Calculated properties

At the PBEsol level, rhombohedral Sc$_{3}$In$_{3}$GaN$_{7}$ [R3m, no. 160] (-0.5% biaxial strain in the (0001) plane) (remark: doubtful) shows a static permittivity of 48.5.
At the r2SCAN+D3(BJ) level, rhombohedral MgSnBr$_{6}$ [R$\bar{3}$, no. 148] shows a static permittivity of 10.7.
According to PBEsol, B5P2AsBi2 [C2] (at 5 GPa) has a static permittivity of 13.2.
At the r2SCAN level, AlInN2 [P-4m2] shows a static permittivity of 10.1.
According to PBEsol, orthorhombic BeZn$_{3}$S$_{2}$Se$_{2}$ [Cmm2, no. 35] (+1% biaxial strain in the (001) plane, other dimensions held) has a static permittivity of 9.4.
At the N12 level, monoclinic InAl$_{2}$AsPSb [C2, no. 5] (remark: doubtful) shows a static permittivity of 13.4.
At the PBEsol level, vacancy-ordered double perovskite cesium zirconium bromide [Fm$\bar{3}$m, no. 225] (on the lattice of Rb2ZrBr6) shows a static permittivity of 7.3.
At the LDA level, BaSrO4 [Cmmm] (-0.5% biaxial strain in the (100) plane) shows a static permittivity of 19.4.
According to r2SCAN, tetragonal digallium pentatelluride [I4/m, no. 87] (+1.2% shear strain between [001] and [110]) has a static permittivity of 21.6.
According to PBEsol, trigonal CaAg$_{2}$Te$_{2}$ [P$\bar{3}$m1, no. 164] (remark: doubtful) has a static permittivity of 15.4.
At the N12 level, RbB2NbO6 [R-3] (on the lattice of KB2NbO6) shows a static permittivity of 11.2.
According to r2SCAN, tetragonal BAl$_{4}$As$_{5}$ [I$\bar{4}$, no. 82] has a static permittivity of 10.6.
At the PBEsol level, rhombohedral Mg$_{2}$LaNbO$_{6}$ [R3, no. 146] shows a static permittivity of 20.2.
According to PBEsol, monoclinic Sr$_{2}$CN$_{2}$BrI [Cm, no. 8] has a static permittivity of 7.9.
According to PBEsol, monoclinic SrCa$_{5}$S$_{2}$Se$_{4}$ [C2/m, no. 12] has a static permittivity of 12.1.
According to PBEsol, tetragonal Fr$_{2}$NbOF$_{5}$ [I4mm, no. 107] (-3% uniaxial strain along [100]) has a static permittivity of 7.5.
According to PBEsol, triclinic MgGa$_{2}$O$_{3}$Se [P1, no. 1] has a static permittivity of 9.0.
According to r2SCAN, rhombohedral ordered AlAs$_{0.4}$P$_{0.6}$ [R3m, no. 160] (+1.5% biaxial strain in the (0001) plane) has a static permittivity of 9.9.
At the PBEsol level, orthorhombic sodium disulfide [Cmce, no. 64] shows a static permittivity of 9.7.
At the PBEsol level, monoclinic SnGe$_{4}$O$_{9}$ [C2, no. 5] shows a static permittivity of 21.2.
At the PBEsol level, orthorhombic In$_{2}$SSe$_{2}$ [Imm2, no. 44] (remark: doubtful) shows a static permittivity of 13.0.
According to r2SCAN+D4, orthorhombic Sr$_{2}$OI$_{2}$ [Ibam, no. 72] (+2% biaxial strain in the (100) plane) has a static permittivity of 10.0.
At the r2SCAN+D3(BJ) level, monoclinic NaAgF$_{2}$ [P2$_{1}$/m, no. 11] (+1% uniaxial strain along [100]) shows a static permittivity of 8.4.
At the r2SCAN level, tetragonal KAuSe$_{2}$ [P4/mbm, no. 127] (-3% biaxial strain in the (100) plane, other dimensions held) shows a static permittivity of 9.4.